Within DFT-r2SCAN, intermetallic Mg₆ZnIn₂ (P6̄2m) is found to have a Fermi-level density of states of 0.40 per eV per atom.
the lanthanum manganese iron silicide La₂MnFeSi₄ (Amm2) was studied in DFT-r2SCAN, where its Fermi-level density of states equals 0.42 per eV per atom.
Within DFT-r2SCAN, intermetallic Nb₄Ni₂In₅ (P2/m) is found to have a Fermi-level density of states of 0.47 per eV per atom.
the sodium silver bromide Na₂Ag₂Br₅ (Ima2) was studied in r²SCAN+rVV10, where its Fermi-level density of states equals 0.36 per eV per atom.
Within DFT-r2SCAN, intermetallic YRh₄ZnIn₂ (P4/mmm) is found to have a Fermi-level density of states of 0.17 per eV per atom.
the tantalum tungsten boride Ta₂WB₂ (P4/mbm) was studied in DFT-r2SCAN, where its Fermi-level density of states equals 0.19 per eV per atom.
Within DFT-r2SCAN, intermetallic LaYZn₂Ga₂ (P3m1) is found to have a Fermi-level density of states of 0.15 per eV per atom.
YPd3Pt2 (R-3m) was studied in DFT-r2SCAN, where its Fermi-level density of states equals 0.60 per eV per atom.
the tantalum nickel aluminum nitride Ta₃NiAl₂N (Fd3̄m) was studied in DFT-r2SCAN, where its Fermi-level density of states equals 0.42 per eV per atom.
Within DFT-r2SCAN, the rhodium bismuth arsenide RhBiAs (P2₁/c) is found to have a Fermi-level density of states of 0.061 per eV per atom.
intermetallic CaLa₂YBi₄ (P2/m) was studied in r²SCAN+rVV10, where its Fermi-level density of states equals 0.47 per eV per atom.
intermetallic Fe₂MnGa (Immm) was studied in DFT-r2SCAN, where its Fermi-level density of states equals 0.60 per eV per atom.
Within DFT-r2SCAN, intermetallic Sc₂IrIn₈ (P4/mmm) is found to have a Fermi-level density of states of 0.37 per eV per atom.
intermetallic Ca₂Ir₂Al₃ (C2/m) was studied in DFT-r2SCAN, where its Fermi-level density of states equals 0.46 per eV per atom.
Within DFT-r2SCAN, the calcium platinum indium silicide Ca₂Pt₄InSi₃ (P4̄m2) is found to have a Fermi-level density of states of 0.44 per eV per atom.
intermetallic Zr₂Ir₂Sn (P4/mbm) was studied in DFT-r2SCAN, where its Fermi-level density of states equals 0.21 per eV per atom.